Calculated properties

vacuum-separated ZrO2 (100) slab containing 6 cation planes and constructed from the non-centrosymmetric orthorhombic structure (space group Pca2_1), c-polar, 1×2 surface cell (51 Å²), clean faces, 1 Al_Zr + 1 F_O, both at the outermost cation layer / LDA on r2SCAN+rVV10 geometries (remark: the same calculation in r2SCAN+rVV10 missed its lab check; the doped film is only metastable; the doped film is only metastable with the dopants in the middle) / energy change on moving Al from the slab center to the given site (negative if downhill): -1.502 eV per Al
a free-standing (0001) film of 7 cation layers cut from wurtzite (P63mc) GaN, 2×2 cell, with 3 × (OH⁻ added on the positive face and H⁺ added on the negative face), doped with 1 Al for Ga per 35 Å² cell, dopants in the outermost cation layer at the polarization's positive face / PBEsol on r2SCAN+rVV10 geometries (remark: the same calculation in r2SCAN+rVV10 missed its lab check) / energy change on moving Al from the slab center to the given site (negative if downhill): -0.542 eV per Al